A neutral Ge-site vacancy (V(Ge)) (4-fold site) in Y₂Pt₄Ge₃Si in P4̄m2 (30-atom cell) was studied in r²SCAN, where its density of states within about 0.4 eV of the Fermi level equals 0.462 states/eV per atom.